First-principles data

Compound	Case	Functional	Remark	Result
Nb cluster with 5 atoms on Ru(0001)	lowest-energy isomer identified, without surface reaction	RPBE	the same calculation in r2SCAN+rVV10 missed its lab check	island binding energy per atom with respect to well-separated adatoms (> 0 if bound) -0.15 eV; energy to remove one atom from the cluster as an isolated adatom -0.20 eV; energy per atom relative to the bulk metal 0.14 eV; average binding energy per atom of the supported cluster, free-atom reference (positive = bound) 6.24 eV; dissociation energy into adsorbed 3-atom and 2-atom clusters -0.37 eV
a 2-atom Fe cluster on monolayer MoS2	lowest form found, unreacted with the surface	rev-vdW-DF2	the same calculation in r2SCAN+rVV10 missed its lab check; rests on an intact structure that is metastable against reacting with the surface; a cluster changed between flat and heaped in this method	island binding energy per atom with respect to well-separated adatoms (> 0 if bound) 0.28 eV; energy to remove one atom from the cluster as an isolated adatom 0.55 eV; energy per atom relative to the bulk metal 2.47 eV; average binding energy per atom of the supported cluster, free-atom reference (positive = bound) 2.56 eV
Zn_4/α-Al₂O₃(0001) (clean surface)	lowest-energy isomer identified, without surface reaction	PBEsol	the same calculation in r2SCAN+rVV10 missed its lab check	island binding energy per atom with respect to well-separated adatoms (> 0 if bound) 0.46 eV; energy to remove one atom from the cluster as an isolated adatom 0.86 eV; energy per atom relative to the bulk metal 0.83 eV; average binding energy per atom of the supported cluster, free-atom reference (positive = bound) 0.75 eV; dissociation energy into adsorbed 2-atom and 2-atom clusters 0.94 eV
a 3-atom Ti cluster on graphene	lowest form found, unreacted with the surface	PBEsol	the same calculation in r2SCAN+rVV10 missed its lab check	island binding energy per atom with respect to well-separated adatoms (> 0 if bound) 1.50 eV; energy to remove one atom from the cluster as an isolated adatom 2.43 eV; energy per atom relative to the bulk metal 2.22 eV; average binding energy per atom of the supported cluster, free-atom reference (positive = bound) 3.60 eV
W2 cluster adsorbed on clean TiN(100)	lowest-energy isomer identified, without surface reaction	r²SCAN+rVV10	this method missed its lab check	island binding energy per atom with respect to well-separated adatoms (> 0 if bound) 1.38 eV; energy to remove one atom from the cluster as an isolated adatom 2.75 eV; energy per atom relative to the bulk metal 3.71 eV; average binding energy per atom of the supported cluster, free-atom reference (positive = bound) 4.64 eV
a 5-atom Al cluster on bare Si(100), with buckled dimers (p(2×2))	lowest form found, unreacted with the surface	r²SCAN+rVV10	this method missed its lab check; the flat form isn't level	island binding energy per atom with respect to well-separated adatoms (> 0 if bound) 0.61 eV; energy to remove one atom from the cluster as an isolated adatom 1.23 eV; energy per atom relative to the bulk metal -0.15 eV; average binding energy per atom of the supported cluster, free-atom reference (positive = bound) 3.89 eV; dissociation energy into adsorbed 3-atom and 2-atom clusters -0.14 eV
Mo6 cluster adsorbed on clean AlN(101̄0)	lowest-energy isomer identified, without surface reaction	PBEsol	the same calculation in r2SCAN+rVV10 missed its lab check; a larger cell may hold a lower, longer shape; the flat form isn't level	island binding energy per atom with respect to well-separated adatoms (> 0 if bound) 2.24 eV; energy to remove one atom from the cluster as an isolated adatom 3.09 eV; energy per atom relative to the bulk metal 1.94 eV; average binding energy per atom of the supported cluster, free-atom reference (positive = bound) 5.18 eV; dissociation energy into adsorbed 4-atom and 2-atom clusters 3.08 eV; dissociation energy into adsorbed 3-atom and 3-atom clusters 3.25 eV
adsorbed Cu cluster of 4 atoms on alpha-cristobalite SiO₂ (101) having 4.9 Si-H sites per nm²	lowest-energy isomer identified, without surface reaction	HSE06+D3(BJ)//r²SCAN+rVV10	the same calculation in r2SCAN+rVV10 missed its lab check; rests on an intact structure that is metastable against reacting with the surface	island binding energy per atom with respect to well-separated adatoms (> 0 if bound) 1.50 eV; average binding energy per atom of the supported cluster, free-atom reference (positive = bound) 1.65 eV; dissociation energy into adsorbed 2-atom and 2-atom clusters 1.45 eV
a 5-atom Ag cluster on bare θ-TaN(0001), ending in Ta	lowest form found, unreacted with the surface	PBEsol	the same calculation in r2SCAN+rVV10 missed its lab check	island binding energy per atom with respect to well-separated adatoms (> 0 if bound) 0.09 eV; energy to remove one atom from the cluster as an isolated adatom 0.13 eV; energy per atom relative to the bulk metal -0.40 eV; average binding energy per atom of the supported cluster, free-atom reference (positive = bound) 3.49 eV; dissociation energy into adsorbed 3-atom and 2-atom clusters 0.22 eV
Cu cluster with 3 atoms on Mo(110)	lowest-energy isomer identified, without surface reaction	r²SCAN+rVV10	this method missed its lab check	island binding energy per atom with respect to well-separated adatoms (> 0 if bound) 0.20 eV; energy to remove one atom from the cluster as an isolated adatom 0.34 eV; energy per atom relative to the bulk metal 0.18 eV; average binding energy per atom of the supported cluster, free-atom reference (positive = bound) 3.96 eV
Ta2 cluster adsorbed on clean RuO₂(110)	putative global minimum, including any reaction with the surface	PBEsol	the same calculation in r2SCAN+rVV10 missed its lab check; it reacts with the surface, and a lower structure may well be missing; the slab's magnetism may be an artefact	island binding energy per atom with respect to well-separated adatoms (> 0 if bound) -0.18 eV; energy per atom relative to the bulk metal -2.84 eV; average binding energy per atom of the supported cluster, free-atom reference (positive = bound) 11.77 eV
a 2-atom Ru cluster on bare α-MoO3(010)	lowest form found, unreacted with the surface	PBEsol	the same calculation in r2SCAN+rVV10 missed its lab check	island binding energy per atom with respect to well-separated adatoms (> 0 if bound) 0.75 eV; energy to remove one atom from the cluster as an isolated adatom 1.50 eV; energy per atom relative to the bulk metal 2.25 eV; average binding energy per atom of the supported cluster, free-atom reference (positive = bound) 5.52 eV